According to DFT (PBEsol), the (100) surface plane of AuCuLaGe2 (I-4m2) (6.4-Å-thick slab) has a density of states within about 0.2 eV of the Fermi energy of 0.591 states/eV per atom.
According to r²SCAN+rVV10, the (11-20) surface plane of CoAuIn2Sb2 (R-3m) (4.4-Å-thick slab) has a density of states within about 0.2 eV of the Fermi energy of 0.512 states/eV per atom.
At the DFT (PBEsol) level, the (110) surface plane of Au2La3As4 (C2/m) (7.9-Å-thick slab) shows a density of states within about 0.2 eV of the Fermi energy of 0.376 states/eV per atom.
According to DFT (r2SCAN), a (101)-cut slab of Cu4Ni2Y (roughly 8 angstroms thick, using the ordered phase's crystallographic axes, outermost copper atoms replaced by gold) has a density of states within about 0.2 eV of the Fermi energy of 0.601 states/eV per atom.
According to hybrid DFT (HSE06), a (110)-cut slab of Ir8V (approx. thickness: 11 Å, orientation: {100} (parent cubic basis)) has a density of states within about 0.2 eV of the Fermi energy of 0.825 states/eV per atom.
According to DFT (PBEsol), the (010) surface plane of CuLa6Se5 (C2/m) (6.4-Å-thick slab) has a density of states within about 0.2 eV of the Fermi energy of 1.077 states/eV per atom.
According to DFT (PBEsol), the (001) surface plane of FeSr2O3 (Immm) (12.4-Å-thick slab) has a density of states within about 0.2 eV of the Fermi energy of 0.463 states/eV per atom, a spin polarization ratio near the Fermi energy of -76.93 % and a largest local magnetic moment (spin contribution) of 2.332 μB.
According to r²SCAN+SOC, the (110) surface of HfNbN2 (Pbcm) (8.0 Å film) has a density of states within about 0.2 eV of the Fermi energy of 0.453 states/eV per atom.
At the DFT-LDA level, the (001) surface plane of Pd3Pt2Fe4 (C2/m) (15.3-Å-thick slab) shows a density of states within about 0.2 eV of the Fermi energy of 0.856 states/eV per atom, a spin polarization ratio near the Fermi energy of -60.43 % and a largest local magnetic moment (spin contribution) of 3.167 μB.
At the DFT-LDA level, the (100) surface of VMo4 (C2/m) (18.9 Å film) shows a density of states within about 0.2 eV of the Fermi energy of 0.707 states/eV per atom.
According to DFT (r2SCAN), the (11-20) surface plane of VTiHf2N4 (R-3m) (7.7-Å-thick slab) has a density of states within about 0.2 eV of the Fermi energy of 0.463 states/eV per atom, a spin polarization ratio near the Fermi energy of 45.74 % and a largest local magnetic moment (spin contribution) of 1.829 μB.
According to hybrid DFT (HSE06), the (100) surface plane of Au3Ge2 (P-1) (9.8-Å-thick slab) has a density of states within about 0.2 eV of the Fermi energy of 0.318 states/eV per atom.
At the hybrid DFT (HSE06) level, the (10-10) surface plane of RuSc6P2 (P-62m) (12.4-Å-thick slab) shows a density of states within about 0.2 eV of the Fermi energy of 0.626 states/eV per atom.
At the DFT (r2SCAN) level, the (010) surface plane of RuYSi (Pnma) (8.6-Å-thick slab) shows a density of states within about 0.2 eV of the Fermi energy of 0.667 states/eV per atom.
At the HSE12s level, the (11-20) surface plane of Ga4Ni2CoCa (R-3m) (6.0-Å-thick slab) shows a density of states within about 0.2 eV of the Fermi energy of 0.466 states/eV per atom.
According to HSE12s+SOC, the (100) surface plane of InNiMg (Pnma) (8.5-Å-thick slab) has a density of states within about 0.2 eV of the Fermi energy of 0.527 states/eV per atom.
At the MS-B86bl level, the (100) surface plane of GaAg2Ca (Pnma) (11.6-Å-thick slab) (remark: doubtful) shows a density of states within about 0.2 eV of the Fermi energy of 0.374 states/eV per atom.
According to DFT (r2SCAN), the (100) surface of Y2RhNiAl (Imm2) (4.1 Å film) (remark: doubtful) has a density of states within about 0.2 eV of the Fermi energy of 0.717 states/eV per atom.
According to DFT (PBEsol), the (001) surface plane of RhCu2Se4 (P2/m) (17.1-Å-thick slab) has a density of states within about 0.2 eV of the Fermi energy of 0.350 states/eV per atom.
At the DFT (PBEsol) level, the (100) surface of Y4Al2O (I4/mmm) (9.1 Å film) shows a density of states within about 0.2 eV of the Fermi energy of 0.867 states/eV per atom.
According to DFT-LDA, IrNi5 (Amm2) has a density of states within about 0.2 eV of the Fermi energy of 1.855 states/eV per atom, a spin polarization ratio near the Fermi energy of -54.72 % and a largest local magnetic moment (spin contribution) of 0.743 μB.
According to r²SCAN+SOC, the (10-10) surface plane of Al3AuY3Si2 (P-62m) (12.0-Å-thick slab) has a density of states within about 0.2 eV of the Fermi energy of 0.407 states/eV per atom.
According to optPBE-vdW, the (100) surface of SrAgZn2In (Imm2) (4.3 Å film) has a density of states within about 0.2 eV of the Fermi energy of 0.682 states/eV per atom.
At the hybrid DFT (HSE06) level, the (010) surface plane of CuSr2 (Pnma) (4.3-Å-thick slab) shows a density of states within about 0.2 eV of the Fermi energy of 0.614 states/eV per atom.